DFT results

r2SCAN+rVV10 run on polar orthorhombic (Pca21) HfO2 with Ba on 6.25% of the cation sites and compensating vacancies on 3.12% of the O sites, (001) film at 0% biaxial strain, one quasi-random Hf30Ba2O62 cell, single domain, axis 1 the long one and 3 along the polarization as counted from fluorite (remark: not checked against measurements) finished: elastic constant C11 = 363 GPa, elastic constant C22 = 339 GPa, elastic constant C33 = 351 GPa, elastic constant C23 = 111 GPa, elastic constant C13 = 105 GPa, elastic constant C12 = 131 GPa
rev-vdW-DF2 run on CHCHCHCCHCO on the (111) surface of iridium (remark: this method missed its lab check) finished: formation energy (against CH4(g), H2O(g) and H2(g)) = 5.59 eV
ωB97M-V//ωB97X-D3(BJ) run on gaseous Si(OH)(OtBu)3, name: tris(tert-butoxy)(hydroxy)silane finished: change in the cation's energy on relaxing from the neutral's geometry = -0.67 eV
scalar-relativistic LDA run on single gas-phase pair of neutral Pd and Xe atoms, zero of energy at infinitely separated atoms, lowest electronic state obtained (remark: not checked against measurements) finished: interaction energy (2.4 Å apart) = -1.069 eV
DFT-LDA run on Pca2₁ ZrO2 with 9.38% Ti on the cation sites, cell and ions relaxed to zero stress, single Zr29Ti3O64 SQS cell (remark: not checked against measurements) finished: Hill bulk modulus = 190 GPa, Hill shear modulus = 104 GPa
r2SCAN+rVV10//rev-vdW-DF2 run on tetragonal Al3Ti (titanium trialuminide) [I4/mmm], (101) face, outer planes as cut: Al/Ti/Al/Al at depths of 0.0/0.9/1.8/2.6 Å, axes: 3.8 × 3.8 × 8.6 Å (remark: not checked against measurements) finished: surface energy (at mid-range chemical potentials) = 2.45 J/m2
r2SCAN-D4//ωB97X-D3(BJ) run on gaseous GaH, name: gallium monohydride (remark: not checked against measurements) finished: adiabatic ionization energy = 8.34 eV, vertical electron affinity = 0.29 eV
HSE06 on r2SCAN geometries run on amorphous ternary oxide containing indium and gallium in a mole ratio of 1 to 1, Ga atom (neighbours O at 1.86, 1.88 and 1.90 Å; nearest metal Ga at 3.11 Å; 1.95 Å from the defect) with the most spin in its sphere at an O vacancy (charge +1; the missing O was bonded to 3 Ga; nearest metals Ga at 1.8 Å, Ga at 2.0 Å, Ga at 2.5 Å, In at 3.4 Å and Ga at 3.9 Å) (remark: a learned potential made the glass; it may ionize in a larger cell; this form is never the stable one in HSE06) finished: net s spin on the atom (in its PAW sphere) = 0.162 electrons, net p spin on the atom (in its PAW sphere) = 0.109 electrons, net d spin on the atom (in its PAW sphere) = 0.003 electrons
LAK run on trigonal intermetallic Pd2In3 [P-3m1], relaxed using the r2SCAN functional finished: mean Fermi velocity = 10.5 ×10⁵ m/s
DFT (PBEsol) run on NH2/H-terminated GaN(10-10) (one NH2 on each surface Ga, one H on each surface N), band of the antisymmetric N-H stretch of weakly hydrogen-bonded NH2 bonded to Ga (6 modes per cell), simulation cell of 1.0 nm² (remark: not checked against measurements) finished: infrared intensity (per cell, field normal to the surface) = 1.0 km/mol
PW6B95-D3(BJ)//ωB97X-D3(BJ) run on reactant complex of the gas-phase oxidative addition Mo(CH2CHCH2)Cp(CO) + SiH2Cl2 → MoH(CH2CHCH2)(SiHCl2)Cp(CO), multiplicity: singlet (remark: not checked against measurements) finished: enthalpy at 298 K relative to the separated reactants = -67.1 kJ/mol
HSE06+rVV10 on r2SCAN+rVV10 geometries run on lone zirconium atom on a free-standing one-layer 1H-MoS2 membrane with one missing S atom in the top face (remark: not checked against measurements) finished: barrier to pass through the sheet from where it lands (from above) = 5.54 eV, barrier to pass through the sheet from where it lands (from below) = 2.45 eV
r2SCAN meta-GGA run on Mo-site Cu at the symmetric tilt grain boundary with (112) boundary plane and [1-10] tilt axis in C11b MoSi2, one solute per 0.82 nm² of GB, occupying the most loosely packed Mo site (remark: not checked against measurements) finished: segregation energy from a substitutional site in bulk MoSi2 (negative if bound) = -0.29 eV
r2SCAN meta-GGA run on InGaZnO4 with an amorphous structure, In atom (bonded to 5 O; 2.72 Å from the defect) at interstitial H (charge -1; as H on metal; nearest metals In at 2.1 Å, In at 2.1 Å, Zn at 2.7 Å, Ga at 2.7 Å and In at 2.7 Å) (remark: such values missed their lab check, which had only other elements; a learned potential made the glass; usually not the lowest form at this charge) finished: quadrupole coupling C_Q of ¹¹⁵In = 153 MHz, field-gradient asymmetry η = 0.66
LAK ΔSCF on r2SCAN geometries run on amorphous mixed oxide of indium, gallium and zinc in the atomic proportions 2:2:1, metal with a share of the trapped electrons at interstitial H (charge -1; with two electrons trapped on metals) (remark: not checked against measurements; a learned potential made the glass; some sites may ionize in a larger cell; some sites aren't minima in HSE06; some sites include a lasting rearrangement of the glass; most sites are probably less stable than at charge +1) finished: scatter (1σ) of the core-level Ga 2p binding-energy shift (over 10 sites where that is Ga) = 0.13 eV, scatter (1σ) of the core-level In 3d binding-energy shift (over 39 sites where that is In) = 0.25 eV, scatter (1σ) of the core-level Zn 2p binding-energy shift (over 6 sites where that is Zn) = 0.07 eV
harmonic transition-state theory on r2SCAN+rVV10//rev-vdW-DF2 run on reaction AlH2(iPr-amd)* → AlH(iPr-amd)* + H* on Co(0001), iPr-amd: N,N'-diisopropylacetamidinate (remark: the same calculation in rev-vdW-DF2 missed its lab check on barriers; its magnetic state may differ from rev-vdW-DF2's) finished: log10 of the forward rate constant in s⁻¹ (200 °C) = 10.8, log10 of the forward rate constant in s⁻¹ (300 °C) = 11.1, log10 of the forward rate constant in s⁻¹ (400 °C) = 11.3, log10 of the reaction probability per collision from the gas (300 °C) = 0.0
DFT (PBEsol) run on the fcc Cu(111) / 3 Cl atoms per nm² / fcc Cu(111) junction, listed from the bottom up, close-packed rows parallel, the two leads aligned (remark: the same calculation in r2SCAN missed its lab check; an idealized interface) finished: work of separation (at the weakest cut) = 2.05 J/m²
PBE0-D3(BJ) run on gas-phase reaction Mo(NtBu)2Me2 → Mo(NtBu)2Me + Me finished: Mo-C distance to the leaving ligand in the reactant = 2.122 Å, total Wiberg-Mayer bond order to the leaving ligand = 0.83, relaxed force constant of the bond that breaks = 210 N/m, Bader charge on the leaving ligand in the reactant = -0.40 e, electronic dissociation energy to unrelaxed fragments = 335 kJ/mol
r2SCAN+rVV10 run on InMe3 adsorbed on bare α-MoO3(010), not dissociated, surface concentration 0.77E14 cm-2 (remark: not checked against measurements; the gap nearly closes, so it's sensitive to the cell and method; at best metastable, as a reacted form is lower in r2SCAN+rVV10) finished: adsorption energy (negative if bound) = -0.64 eV
HSE06 hybrid DFT run on tetragonal ZrSiO4 (zirconium silicate) [I4_1/amd], Zr monovacancy (VZr), charge -3, spin 1/2, about Cs symmetry, nucleus: O with 1 Si at 1.63 Å and 2 Zr at 2.13 to 2.32 Å, 2.86 Å from the atom with the most spin, mean of 2 alike (remark: this charge is never the stable one; the state is in doubt; the sign means little, as η is near 1) finished: quadrupole coupling eQVzz/h of ¹⁷O = 2.94 MHz, field-gradient asymmetry η = 0.93
DFT (PBEsol) run on perovskite SrTiO3 with 1 La for Sr and 1 Al for Ti in 4 formula units, lowest arrangement found, (001) film clamped to the lattice of SrRuO3, space group P1, pseudocubic axes a ≤ b, single domain at 0 K and fixed strain (remark: the same calculation in r2SCAN+rVV10 missed its lab check; for one orientation of the dopants; the cell is polar, so this may be a frozen ferroelectric's response; r2SCAN+rVV10 missed a lab check of how strain shifts anatase's soft mode; omits the quantum motion that keeps real SrTiO3 non-polar) finished: polarization induced by 1 MV/cm (normal to the film, in the softer sense) = 5.58 μC/cm², energy density stored at 1 MV/cm (normal to the film, in the softer sense) = 2.78 J/cm³
HSE06-D3(BJ)//r2SCAN+rVV10 run on α-cristobalite SiO2(101) with 4.9 single silanols per nm², reaction O-H* + MoO2Cl2 → O-MoO2Cl* + HCl at a full inhibitor layer of (dimethylamino)trimethylsilane (bound by SiMe3(NMe2) + H* → SiC3H9* + C2H7N; 2.5 per nm²), less one molecule per cell,, 1.63 nm² cell (remark: not checked against measurements) finished: transition-state energy (relative to the separated reactants) = 0.01 eV, activation barrier (from the adsorbed state) = 0.85 eV, reaction energy (from the separated reactants to the adsorbed products) = -0.34 eV, reaction energy (from the separated reactants to the separated products) = -0.23 eV
transition-state theory on r2SCAN+rVV10 run on amorphous HfO2 with 6.7 OH/nm², HfI4 adsorbed on a full inhibitor layer of ethanol (bound by EtOH + OH* → C2H5O* + H2O; 5.9 per nm²), 1.19 nm² surface unit cell, gas-phase pressure of 10 Pa (remark: not checked against measurements; one patch of a glass that a learned potential made; with estimated vibrations) finished: log10 of the equilibrium fractional coverage by the intact molecule, ignoring reactions (250 °C) = -8.3
r2SCAN on HSE06 geometries run on cubic MgO (magnesium oxide) [Fm-3m], interstitial H atom (H_i), charge 0, spin 1/2, about Td symmetry, nucleus: Mg with 1 H at 1.87 Å and 6 O at 2.08 to 2.19 Å, 1.87 Å from the atom with the most spin, mean of 4 alike (remark: this charge is never the stable one; the isotropic part lacks core polarization) finished: isotropic ²⁵Mg hyperfine coupling a = 1.62 MHz, axial ²⁵Mg hyperfine coupling b (A∥ = a + 2b) = -0.69 MHz
r2SCAN+rVV10 run on Si_Al at the 180° (21-30) domain wall in wurtzite AlN, IDB* wall with one kink per 2.5 unit cells, moving by kink propagation, q = +1, wall area per defect 82 Å² finished: shortest bond of Si (at its best place at the wall) = 1.76 Å, Bader charge of Si (at its best place at the wall) = 3.16 e, shortest bond of Si (in its preferred domain) = 1.77 Å, Bader charge of Si (in its preferred domain) = 3.15 e
r2SCAN+rVV10 with HSE06 band edges run on cubic ordered In0.75Al0.25As [P-43m], Co dopant on an Al site (CoAl), ordered alloy, at the chemical-potential limit that minimizes the defect formation energy, μ_Co = -0.22 eV and μ_Al = -0.85 eV referenced to the elements (remark: not checked against measurements) finished: formation energy with Fermi level at valence band top (charge +2) = 2.22 eV, formation energy with Fermi level at valence band top (charge -1) = 1.96 eV, formation energy with Fermi level at valence band top (charge -2) = 3.58 eV, formation energy with Fermi level in mid gap = 1.44 eV
RPBE on PBEsol geometries run on cubic Mo (molybdenum) [Im-3m], substitutional Cr on the Mo site at the 1/2⟨111⟩ screw dislocation, Burgers vector b = 1/2⟨111⟩, ξ = ⟨111⟩, linear defect density of 1 per 8.1 Å (remark: the same calculation in r2SCAN missed its lab check in other metals) finished: binding energy to the dislocation (positive if they attract) = 0.09 eV
transition-state theory on CCSD(T)//PBE0-D3(BJ) run on the gas-phase reaction Ge2H6 + H2O → GeH3(OH) + GeH4 (remark: not checked against measurements; the barrier from the reactants' complex may be much higher) finished: log10 of the rate per molecule in s⁻¹ under 100 Pa of the co-reactant (200 °C) = -18.8, log10 of the rate per molecule in s⁻¹ under 100 Pa of the co-reactant (300 °C) = -14.9, log10 of the rate per molecule in s⁻¹ under 100 Pa of the co-reactant (400 °C) = -12.1
r2SCAN+rVV10 run on coherent epitaxial Fe film on Ag(111) (remark: this method missed its lab check on wetting) finished: energy per atom to add monolayer 1 from the unstrained bulk metal (negative if it wets) = 1.26 eV, energy per atom to add monolayer 2 from the unstrained bulk metal = -0.01 eV, energy per atom to add monolayer 3 from the unstrained bulk metal = 0.33 eV, change in surface energy from the first monolayer, against the bulk metal = 2.81 J/m², binding energy per atom of the first monolayer against free atoms (positive if bound) = 3.62 eV, energy per atom to bury the first monolayer under the substrate's top layer = -0.34 eV
RPBE-D3//r2SCAN+rVV10 run on N2O(ads) on surface-fluorinated monoclinic-phase ZrO2(-111) with 18.0 F per 100 Å², not dissociated, surface concentration 0.75E14 cm-2 (remark: not checked against measurements; the surface is metastable, as it has a lower form) finished: adsorption energy (negative if bound) = -0.07 eV
DFT (PBEsol) run on a 6-atom In cluster on monolayer WSe2, lowest form found, unreacted with the surface (remark: the same calculation in r2SCAN+rVV10 missed its lab check) finished: binding energy per atom against isolated adatoms (positive if bound) = 0.90 eV, binding energy per atom against free atoms (positive if bound) = 1.88 eV, energy to split into adsorbed clusters of 4 and 2 atoms = 1.79 eV, energy to split into adsorbed clusters of 3 and 3 atoms = 2.45 eV
HSE06 on r2SCAN+rVV10 geometries run on beryllium-doped tetragonal HfO2 (space group P42/nmc) with Be on 6.25% of its cation sites and compensating vacancies on 3.12% of its O sites, cell and ions relaxed to zero stress, single Hf30Be2O62 SQS cell (remark: not checked against measurements; the tetragonal cell is distorted, and is tetragonal only on average) finished: highest filled level relative to the polar Pca21 phase's (aligned at the anions) = 0.07 eV, lowest empty level relative to the polar Pca21 phase's (aligned at the anions) = 0.07 eV